Cd₂K₂OSe₂ (C2/m, monoclinic), ε_biax = +3% in the (010) plane | SevenNet-0 (machine-learned potential) | atomic volume: 28.0 Å³/atom
SnNbHf (I4/mmm, tetragonal) | N12 | bulk modulus: 143 GPa